Computed values

When ZrPt₄S₅Se₅ (No. 8) is calculated with PET-OMat-S+D3(BJ) (machine-learned potential) (remark: doubtful: it relaxed to a cell whose proportions differ from the given one's by over 8%), the formation energy from the elements is -0.62 eV per atom.